tetragonal Ta2Ru4CoNi [P4/mmm], uniaxially strained by -1% along [001] by mBEEF → density of states within about 0.2 eV of the Fermi energy 0.897 states/eV per atom, uniaxial stress (tension positive) -1.800 GPa
trigonal CV2 [P-3m1], (11-20) plane strained biaxially by +2% by LDA → density of states within about 0.2 eV of the Fermi energy 0.553 states/eV per atom, mean Fermi speed 2.022 10⁵ m/s, E(ε) − E(0) 12.96 meV per atom, avg. in-plane stress (+ = tension) 9.803 GPa